DFT results

Q: What does transition-state theory on rev-vdW-DF2//r²SCAN+rVV10 give for bis(ethylcyclopentadienyl)ruthenium adsorbed on a full inhibitor layer of bis(dimethylamino)dimethylsilane (bound by SiMe2(NMe2)2 + H* → SiC4H12N* + C2H7N; 2.0 per nm²) on amorphous MoO$_3$ slab with a surface OH density of 4.1 per nm², modeling the native oxide on molybdenum (1.46 nm² cell) (remark: not checked against measurements; one patch of a glass that a learned potential made; with estimated vibrations)?
A: The Arrhenius activation energy of molecular desorption at 250 °C is 0.57 eV, the common logarithm of k$_{des}$ in s⁻¹ for the molecularly adsorbed species leaving intact at 150 °C is 11.4 and the common logarithm of k$_{des}$ in s⁻¹ for the molecularly adsorbed species leaving intact at 250 °C is 12.7.

Task: estimate the transition-state theory on r²SCAN+rVV10 result for HfCl4 adsorbed on a full inhibitor layer of aniline (bound by aniline → C6H6N* + H*; 3.6 per nm²) on clean CoSi$_2$(111) surface with Si-Co-Si trilayer termination (1.10 nm² cell) (remark: not checked against measurements; with estimated vibrations).
Answer: Arrhenius activation energy of molecular desorption at 250 °C 0.59 eV, log10 of the prefactor of molecular desorption in s⁻¹ at 250 °C 16.9, common logarithm of k$_{des}$ in s⁻¹ for the molecularly adsorbed species leaving intact at 150 °C 9.9, common logarithm of k$_{des}$ in s⁻¹ for the molecularly adsorbed species leaving intact at 250 °C 11.3 and common logarithm of k$_{des}$ in s⁻¹ for the molecularly adsorbed species leaving intact at 350 °C 12.2

Task: estimate the transition-state theory on optB88-vdW//r²SCAN+rVV10 result for trimethylgallium adsorbed on a full inhibitor layer of (dimethylamino)trimethylsilane (bound by SiMe3(NMe2) + H* → SiC3H9* + C2H7N; 2.5 per nm²), less one molecule per cell, on amorphous HfO$_2$ with 6.7 OH per 100 Å² of surface (1.19 nm² cell) (remark: not checked against measurements; one patch of a glass that a learned potential made; with estimated vibrations).
Answer: Arrhenius activation energy of molecular desorption at 250 °C 1.09 eV, common logarithm of k$_{des}$ in s⁻¹ for the molecularly adsorbed species leaving intact at 150 °C 6.6, common logarithm of k$_{des}$ in s⁻¹ for the molecularly adsorbed species leaving intact at 250 °C 9.1 and common logarithm of k$_{des}$ in s⁻¹ for the molecularly adsorbed species leaving intact at 350 °C 10.7

Task: estimate the transition-state theory on optB88-vdW//r²SCAN+rVV10 result for MoCl5 adsorbed on a full inhibitor layer of butanethiol (bound by BuSH + NH2* → C4H9S* + NH3; 3.4 per nm²) on dimerized Si(100)-(2×1) slab bearing one NH$_2$ per dimer along one side of the row and one H per dimer along the other (1.18 nm² cell) (remark: not checked against measurements; with estimated vibrations).
Answer: Arrhenius activation energy of molecular desorption at 400 °C 0.72 eV, common logarithm of k$_{des}$ in s⁻¹ for the molecularly adsorbed species leaving intact at 250 °C 9.6, common logarithm of k$_{des}$ in s⁻¹ for the molecularly adsorbed species leaving intact at 400 °C 11.2 and common logarithm of k$_{des}$ in s⁻¹ for the molecularly adsorbed species leaving intact at 550 °C 12.1

Q: What does transition-state theory on r²SCAN+rVV10 give for bis(ethylcyclopentadienyl)ruthenium adsorbed on a full inhibitor layer of diethyl disulfide (bound by Et2S2 → 2 C2H5S*; 2.8 per nm²) on clean TiN(100) (1.78 nm² cell) (remark: not checked against measurements; its electronic state is in doubt; with estimated vibrations)?
A: The Arrhenius activation energy of molecular desorption at 250 °C is 0.54 eV, the log10 of the prefactor of molecular desorption in s⁻¹ at 250 °C is 18.2, the common logarithm of k$_{des}$ in s⁻¹ for the molecularly adsorbed species leaving intact at 150 °C is 11.7 and the common logarithm of k$_{des}$ in s⁻¹ for the molecularly adsorbed species leaving intact at 250 °C is 13.0.

Q: What does transition-state theory on optB88-vdW//r²SCAN+rVV10 give for (cyclopentadienyl)trimethoxohafnium adsorbed on clean (001) surface of C54-TiSi$_2$ (1.57 nm² cell) (remark: not checked against measurements; the slab has a lower form)?
A: The Arrhenius activation energy of molecular desorption at 250 °C is 3.32 eV, the common logarithm of k$_{des}$ in s⁻¹ for the molecularly adsorbed species leaving intact at 150 °C is -17.1, the common logarithm of k$_{des}$ in s⁻¹ for the molecularly adsorbed species leaving intact at 250 °C is -9.5, the common logarithm of k$_{des}$ in s⁻¹ for the molecularly adsorbed species leaving intact at 350 °C is -4.4 and the common logarithm of k$_{des}$ in s⁻¹ for the molecularly adsorbed species leaving intact at 450 °C is -0.7.

Task: estimate the transition-state theory on r²SCAN+rVV10 result for tricarbonyl(trimethylenemethane)ruthenium adsorbed on a full inhibitor layer of butylamine (bound by BuNH2 → C4H10N* + ½ H2; 2.5 per nm²) on bare Ru(0001) (1.57 nm² cell) (remark: not checked against measurements; it binds more strongly between the inhibitors; with estimated vibrations).
Answer: Arrhenius activation energy of molecular desorption at 250 °C 0.52 eV, log10 of the prefactor of molecular desorption in s⁻¹ at 250 °C 17.6, common logarithm of k$_{des}$ in s⁻¹ for the molecularly adsorbed species leaving intact at 150 °C 11.4 and common logarithm of k$_{des}$ in s⁻¹ for the molecularly adsorbed species leaving intact at 250 °C 12.6

Q: What does transition-state theory on rev-vdW-DF2//r²SCAN+rVV10 give for bis(ethylcyclopentadienyl)ruthenium adsorbed on a full inhibitor layer of aniline (bound by aniline → C6H6N* + ½ H2; 3.0 per nm²), less one molecule per cell, on clean Rh(111) (0.99 nm² cell) (remark: not checked against measurements; its electronic state is in doubt; r2SCAN+rVV10's magnetism here may be an artefact; with estimated vibrations)?
A: The Arrhenius activation energy of molecular desorption at 250 °C is 0.83 eV, the common logarithm of k$_{des}$ in s⁻¹ for the molecularly adsorbed species leaving intact at 150 °C is 8.3, the common logarithm of k$_{des}$ in s⁻¹ for the molecularly adsorbed species leaving intact at 250 °C is 10.3 and the common logarithm of k$_{des}$ in s⁻¹ for the molecularly adsorbed species leaving intact at 350 °C is 11.5.

Q: What does transition-state theory on optB88-vdW//r²SCAN+rVV10 give for tris(acetylacetonato)ruthenium adsorbed on bare W(110) (1.48 nm² cell) (remark: not checked against measurements; crowded by its periodic images; the adsorbed molecule has a nearly broken bond)?
A: The Arrhenius activation energy of molecular desorption at 250 °C is 6.77 eV, the common logarithm of k$_{des}$ in s⁻¹ for the molecularly adsorbed species leaving intact at 150 °C is -55.6, the common logarithm of k$_{des}$ in s⁻¹ for the molecularly adsorbed species leaving intact at 250 °C is -40.2, the common logarithm of k$_{des}$ in s⁻¹ for the molecularly adsorbed species leaving intact at 350 °C is -29.7 and the common logarithm of k$_{des}$ in s⁻¹ for the molecularly adsorbed species leaving intact at 450 °C is -22.2.

Task: estimate the transition-state theory on r²SCAN+rVV10 result for AlCl3 adsorbed on a full inhibitor layer of aniline (bound by aniline → C6H6N* + ½ H2; 5.4 per nm²), less one molecule per cell, on clean Cu(111) (1.48 nm² cell) (remark: not checked against measurements; it binds more strongly between the inhibitors; rates may be too high at low temperature; with estimated vibrations).
Answer: Arrhenius activation energy of molecular desorption at 250 °C 0.92 eV, log10 of the prefactor of molecular desorption in s⁻¹ at 250 °C 16.4, common logarithm of k$_{des}$ in s⁻¹ for the molecularly adsorbed species leaving intact at 150 °C 5.5, common logarithm of k$_{des}$ in s⁻¹ for the molecularly adsorbed species leaving intact at 250 °C 7.6 and common logarithm of k$_{des}$ in s⁻¹ for the molecularly adsorbed species leaving intact at 350 °C 9.0

Task: estimate the transition-state theory on r²SCAN+rVV10 result for MoF6 adsorbed on hydrogen-passivated Si$_{0.5}$Ge$_{0.5}$(100)-(2×1) surface with a single H on every dimer atom (1.22 nm² cell) (remark: not checked against measurements; an electron probably moves on adsorption; one random arrangement of the alloy).
Answer: Arrhenius activation energy of molecular desorption at 250 °C 0.52 eV, log10 of the prefactor of molecular desorption in s⁻¹ at 250 °C 14.8, common logarithm of k$_{des}$ in s⁻¹ for the molecularly adsorbed species leaving intact at 150 °C 8.6, common logarithm of k$_{des}$ in s⁻¹ for the molecularly adsorbed species leaving intact at 250 °C 9.8, common logarithm of k$_{des}$ in s⁻¹ for the molecularly adsorbed species leaving intact at 350 °C 10.6 and common logarithm of k$_{des}$ in s⁻¹ for the molecularly adsorbed species leaving intact at 450 °C 11.2

Q: What does transition-state theory on r²SCAN+rVV10 give for (cyclopentadienyl)tris(dimethylamido)hafnium adsorbed on distorted bare cubic TaN(100) surface (1.54 nm² cell) (remark: not checked against measurements; a structure isn't fully relaxed; includes a rearrangement of the surface; the ideal slab's distortion is peculiar to this cell)?
A: The Arrhenius activation energy of molecular desorption at 250 °C is 3.69 eV, the log10 of the prefactor of molecular desorption in s⁻¹ at 250 °C is 23.6, the common logarithm of k$_{des}$ in s⁻¹ for the molecularly adsorbed species leaving intact at 150 °C is -20.4, the common logarithm of k$_{des}$ in s⁻¹ for the molecularly adsorbed species leaving intact at 250 °C is -12.0, the common logarithm of k$_{des}$ in s⁻¹ for the molecularly adsorbed species leaving intact at 350 °C is -6.3 and the common logarithm of k$_{des}$ in s⁻¹ for the molecularly adsorbed species leaving intact at 450 °C is -2.2.

Q: What does transition-state theory on ωB97M-V//r²SCAN+rVV10 give for (1,3-cyclohexadiene)(p-cymene)ruthenium adsorbed on hydroxylated m-ZrO$_2$($\bar{1}$11) surface (4.5 bridging OH/nm²) (1.33 nm² cell) (remark: not checked against measurements)?
A: The Arrhenius activation energy of molecular desorption at 250 °C is 1.24 eV, the common logarithm of k$_{des}$ in s⁻¹ for the molecularly adsorbed species leaving intact at 150 °C is 4.0, the common logarithm of k$_{des}$ in s⁻¹ for the molecularly adsorbed species leaving intact at 250 °C is 6.9, the common logarithm of k$_{des}$ in s⁻¹ for the molecularly adsorbed species leaving intact at 350 °C is 8.8 and the common logarithm of k$_{des}$ in s⁻¹ for the molecularly adsorbed species leaving intact at 450 °C is 10.1.

Task: estimate the transition-state theory on optB88-vdW//r²SCAN+rVV10 result for H2 adsorbed on wurtzite CoO(0001) with 5.7 bridging OH per nm² (a model of cobalt's native oxide), carrying the product of Ru(dmbd)(CO)3 → Ru(dmbd)(CO)2* + CO (1.40 nm² cell) (remark: not checked against measurements; this method nearly closes the oxide's gap).
Answer: Arrhenius activation energy of molecular desorption at 250 °C 0.01 eV, common logarithm of k$_{des}$ in s⁻¹ for the molecularly adsorbed species leaving intact at 150 °C 12.9, common logarithm of k$_{des}$ in s⁻¹ for the molecularly adsorbed species leaving intact at 250 °C 12.9, common logarithm of k$_{des}$ in s⁻¹ for the molecularly adsorbed species leaving intact at 350 °C 13.0 and common logarithm of k$_{des}$ in s⁻¹ for the molecularly adsorbed species leaving intact at 450 °C 12.9

Q: What does transition-state theory on r²SCAN+rVV10 give for tricarbonyl(trimethylenemethane)ruthenium adsorbed on bare NiAl(110) (0.92 nm² cell) (remark: not checked against measurements; the adsorbed molecule has a nearly broken bond)?
A: The Arrhenius activation energy of molecular desorption at 250 °C is 1.72 eV, the log10 of the prefactor of molecular desorption in s⁻¹ at 250 °C is 19.4, the common logarithm of k$_{des}$ in s⁻¹ for the molecularly adsorbed species leaving intact at 150 °C is -1.1, the common logarithm of k$_{des}$ in s⁻¹ for the molecularly adsorbed species leaving intact at 250 °C is 2.9, the common logarithm of k$_{des}$ in s⁻¹ for the molecularly adsorbed species leaving intact at 350 °C is 5.5 and the common logarithm of k$_{des}$ in s⁻¹ for the molecularly adsorbed species leaving intact at 450 °C is 7.4.

Task: estimate the transition-state theory on r²SCAN+rVV10 result for tricarbonyl(trimethylenemethane)ruthenium adsorbed on a full inhibitor layer of phenylphosphonic acid (bound by PhPO3H2 + OH* → PC6H6O3* + H2O; 3.4 per nm²) on amorphous SiO2 with 4.1 OH per nm² (1.45 nm² cell) (remark: not checked against measurements; one patch of a glass that a learned potential made; the slab has a lower form; with estimated vibrations).
Answer: Arrhenius activation energy of molecular desorption at 250 °C 0.47 eV, log10 of the prefactor of molecular desorption in s⁻¹ at 250 °C 17.6, common logarithm of k$_{des}$ in s⁻¹ for the molecularly adsorbed species leaving intact at 150 °C 11.9 and common logarithm of k$_{des}$ in s⁻¹ for the molecularly adsorbed species leaving intact at 250 °C 13.0

Q: What does transition-state theory on optB88-vdW//r²SCAN+rVV10 give for bis(ethylcyclopentadienyl)ruthenium adsorbed on a full inhibitor layer of butylphosphonic acid (bound by BuPO3H2 + OH* → PC4H10O3* + H2O; 3.8 per nm²) on disordered RuO2 layer on Ru(0001), with 3.8 OH per nm² (a model of ruthenium's native oxide) (1.57 nm² cell) (remark: not checked against measurements; its electronic state is in doubt; one patch of a glass that a learned potential made; with estimated vibrations)?
A: The Arrhenius activation energy of molecular desorption at 250 °C is 1.01 eV, the common logarithm of k$_{des}$ in s⁻¹ for the molecularly adsorbed species leaving intact at 150 °C is 6.2, the common logarithm of k$_{des}$ in s⁻¹ for the molecularly adsorbed species leaving intact at 250 °C is 8.5 and the common logarithm of k$_{des}$ in s⁻¹ for the molecularly adsorbed species leaving intact at 350 °C is 10.0.

Q: What does transition-state theory on rev-vdW-DF2//r²SCAN+rVV10 give for MoF6 adsorbed on a full inhibitor layer of butylphosphonic acid (bound by BuPO3H2 → PC4H10O3* + ½ H2; 5.9 per nm²), less one molecule per cell, on clean Mo(110) (1.54 nm² cell) (remark: not checked against measurements; each molecule is taken to wait as the bound ion; the adsorbed precursor is ionized, so this holds only at about one per cell; the reference layer relaxed to a lower form; with estimated vibrations)?
A: The Arrhenius activation energy of molecular desorption at 400 °C is 1.59 eV, the common logarithm of k$_{des}$ in s⁻¹ for the molecularly adsorbed species leaving intact at 250 °C is -0.1, the common logarithm of k$_{des}$ in s⁻¹ for the molecularly adsorbed species leaving intact at 400 °C is 3.4 and the common logarithm of k$_{des}$ in s⁻¹ for the molecularly adsorbed species leaving intact at 550 °C is 5.5.

Q: What does transition-state theory on HSE06-D3(BJ)//r²SCAN+rVV10 give for (cyclopentadienyl)tris(dimethylamido)hafnium adsorbed on amorphous InGaZnO4 with 6.9 OH per nm² (1.16 nm² cell) (remark: not checked against measurements; one patch of a glass that a learned potential made; the slab has a lower form)?
A: The Arrhenius activation energy of molecular desorption at 250 °C is 2.36 eV, the common logarithm of k$_{des}$ in s⁻¹ for the molecularly adsorbed species leaving intact at 150 °C is -5.3, the common logarithm of k$_{des}$ in s⁻¹ for the molecularly adsorbed species leaving intact at 250 °C is 0.1, the common logarithm of k$_{des}$ in s⁻¹ for the molecularly adsorbed species leaving intact at 350 °C is 3.7 and the common logarithm of k$_{des}$ in s⁻¹ for the molecularly adsorbed species leaving intact at 450 °C is 6.3.

Q: What does transition-state theory on optB88-vdW//r²SCAN+rVV10 give for tetrakis(dimethylamido)hafnium adsorbed on a full inhibitor layer of (dimethylamino)trimethylsilane (bound by SiMe3(NMe2) → SiC4H12N* + CH3*; 1.1 per nm²) on bare W-terminated (0001) surface of WC (0.88 nm² cell) (remark: not checked against measurements; with estimated vibrations)?
A: The Arrhenius activation energy of molecular desorption at 250 °C is 1.10 eV, the common logarithm of k$_{des}$ in s⁻¹ for the molecularly adsorbed species leaving intact at 150 °C is 5.9, the common logarithm of k$_{des}$ in s⁻¹ for the molecularly adsorbed species leaving intact at 250 °C is 8.5 and the common logarithm of k$_{des}$ in s⁻¹ for the molecularly adsorbed species leaving intact at 350 °C is 10.2.

Q: What does transition-state theory on optB88-vdW//r²SCAN+rVV10 give for MoCl5 adsorbed on a full inhibitor layer of butanethiol (bound by BuSH + OH* → C4H9S* + H2O; 5.8 per nm²), less one molecule per cell, on hydroxylated (0001) surface of hexagonal La$_2$O$_3$ with 10.0 OH groups per nm² (1.20 nm² cell) (remark: not checked against measurements; the slab has a lower form; the surface has many forms, and lower ones may exist; with estimated vibrations)?
A: The Arrhenius activation energy of molecular desorption at 400 °C is 0.89 eV, the common logarithm of k$_{des}$ in s⁻¹ for the molecularly adsorbed species leaving intact at 250 °C is 7.9, the common logarithm of k$_{des}$ in s⁻¹ for the molecularly adsorbed species leaving intact at 400 °C is 9.8 and the common logarithm of k$_{des}$ in s⁻¹ for the molecularly adsorbed species leaving intact at 550 °C is 11.0.

Q: What does transition-state theory on optB88-vdW//r²SCAN+rVV10 give for tricarbonyl(trimethylenemethane)ruthenium adsorbed on a full inhibitor layer of (dimethylamino)trimethylsilane (bound by SiMe3(NMe2) → SiC5H14N* + ½ H2; 1.9 per nm²) on clean Ir(111) (1.59 nm² cell) (remark: not checked against measurements; it binds more strongly between the inhibitors; rates may be too high at low temperature; with estimated vibrations)?
A: The Arrhenius activation energy of molecular desorption at 250 °C is 0.66 eV, the common logarithm of k$_{des}$ in s⁻¹ for the molecularly adsorbed species leaving intact at 150 °C is 9.7, the common logarithm of k$_{des}$ in s⁻¹ for the molecularly adsorbed species leaving intact at 250 °C is 11.2 and the common logarithm of k$_{des}$ in s⁻¹ for the molecularly adsorbed species leaving intact at 350 °C is 12.2.

Task: estimate the transition-state theory on rev-vdW-DF2//r²SCAN+rVV10 result for H2 adsorbed on amorphous Ta$_2$O$_5$ with 4.7 OH nm⁻² after the reaction O-H* + MoO$_2$Br$_2$ → O-MoO$_2$Br* + HBr (1.27 nm² cell) (remark: not checked against measurements; one patch of a glass that a learned potential made; the precursor's own reaction is doubtful; the reference surface relaxed to a lower form; the slab has a lower form).
Answer: Arrhenius activation energy of molecular desorption at 250 °C 0.01 eV, common logarithm of k$_{des}$ in s⁻¹ for the molecularly adsorbed species leaving intact at 150 °C 12.3, common logarithm of k$_{des}$ in s⁻¹ for the molecularly adsorbed species leaving intact at 250 °C 12.4, common logarithm of k$_{des}$ in s⁻¹ for the molecularly adsorbed species leaving intact at 350 °C 12.4 and common logarithm of k$_{des}$ in s⁻¹ for the molecularly adsorbed species leaving intact at 450 °C 12.3

Task: estimate the transition-state theory on r²SCAN+rVV10 result for MoO2Cl2 adsorbed on a full inhibitor layer of octylphosphonic acid (bound by OctPO3H2 → OctPO3H2*; 4.5 per nm²), less one molecule per cell, on amorphous Al$_2$O$_3$ with 7.2 OH per 100 Å² of surface (1.11 nm² cell) (remark: not checked against measurements; one patch of a glass that a learned potential made; the reference layer relaxed to a lower form; the slab has a lower form; with estimated vibrations).
Answer: Arrhenius activation energy of molecular desorption at 400 °C 0.85 eV, log10 of the prefactor of molecular desorption in s⁻¹ at 400 °C 17.3, common logarithm of k$_{des}$ in s⁻¹ for the molecularly adsorbed species leaving intact at 250 °C 9.0, common logarithm of k$_{des}$ in s⁻¹ for the molecularly adsorbed species leaving intact at 400 °C 10.9 and common logarithm of k$_{des}$ in s⁻¹ for the molecularly adsorbed species leaving intact at 550 °C 12.0